First-principles data

r²SCAN with HSE06 band edges gives the point defect Pd_i in anatase TiO2 [I41/amd, tetragonal] a zero-phonon line for hole capture in charge state +3 of 1.88 eV.
r²SCAN with HSE06 band edges gives the point defect Nb_Hf in Ca6HfO8 [Fm-3m, cubic] a zero-phonon line for hole capture in charge state 0 of 4.56 eV, a structural relaxation energy after a defect of charge 0 captures a hole of 1.17 eV, a mean phonon energy E_ph for capture of a hole by the 0 charge state of 68 meV, an E_em (radiative h⁺ capture, initial charge 0) of 3.39 eV and a PL band width W(300 K) for hole capture by the 0 state of 0.71 eV.
r²SCAN with HSE06 band edges predicts that the point defect Pb_Bi in Bi25GaO39 [P1, triclinic] (on the 1a site, fractional coordinates 0.25, 0.07, 0.58) (remark: further charges may be stable) has a zero-phonon line (ZPL) for electron capture at q = 0 of 2.80 eV.
r²SCAN+rVV10 with HSE06 band edges gives the point defect F_Bi in BaMgBiF [P4/nmm, tetragonal] (remark: further charges may be stable) a zero-phonon line for hole capture in charge state 0 of 0.77 eV, a structural relaxation energy after a defect of charge 0 captures a hole of 0.37 eV, a mean phonon energy E_ph for capture of a hole by the 0 charge state of 24 meV, a lower-bound estimate of the Huang–Rhys parameter S for hole trapping in charge state 0 of 15.2, a classical hole capture barrier from the configuration coordinate diagram (initial charge 0) of 0.11 eV and an E_em (radiative h⁺ capture, initial charge 0) of 0.40 eV.
r²SCAN with HSE06 band edges gives V on Bi's site in tetragonal scheelite BiVO4 [I41/a] a zero-phonon line (ZPL) for electron capture at q = +1 of 1.65 eV, a Franck–Condon shift for electron capture at charge +1 of 0.93 eV, an average phonon energy for electron capture in charge state +1 of 61 meV, a classical activation energy for non-radiative electron capture by a centre of charge +1 of 0.14 eV, a luminescence band maximum for radiative capture of an electron by the defect with charge +1 of 0.73 eV and a free-to-bound emission linewidth at 300 K (electron capture in charge state +1) of 0.62 eV.
r²SCAN with HSE06 band edges predicts that interstitial Cu in AgI3O8 [Pnc2] has a zero-phonon line (ZPL) for electron capture at q = +2 of 2.74 eV, a Franck–Condon shift for electron capture at charge +2 of 0.36 eV, an average phonon energy for electron capture in charge state +2 of 52 meV, a luminescence band maximum for radiative capture of an electron by the defect with charge +2 of 2.38 eV and a free-to-bound emission linewidth at 300 K (electron capture in charge state +2) of 0.37 eV.
r²SCAN+rVV10 with HSE06 band edges gives interstitial Cd in MgCd2Te3 [Cc] (remark: further charges may be stable) a zero-phonon line for hole capture in charge state 0 of 1.49 eV, a structural relaxation energy after a defect of charge 0 captures a hole of 0.23 eV, a mean phonon energy E_ph for capture of a hole by the 0 charge state of 19 meV, an E_em (radiative h⁺ capture, initial charge 0) of 1.26 eV and a PL band width W(300 K) for hole capture by the 0 state of 0.26 eV.
r²SCAN with HSE06 band edges predicts that the point defect O_i in ZnSn2O5 [Cmcm, orthorhombic] has a zero-phonon line (ZPL) for electron capture at q = +1 of 1.91 eV.